[SCAN+rVV10] tetragonal AuCu₂Al in P4/mmm, no. 123: calculated bandgap = 0.00 eV
[HSE06 hybrid DFT] orthorhombic Fe₃Pt₂PdNi₆ in Pmm2, no. 25, external pressure of 2.5 GPa: calculated bandgap = 0.00 eV